DFT results

Calculations on a film with its surfaces parallel to the (001) planes of MgCaS₂ (ca. 8 Å thick, in the ordered crystal's own setting) with DFT (r2SCAN) yield a CBM depth below vacuum of 1.61 eV.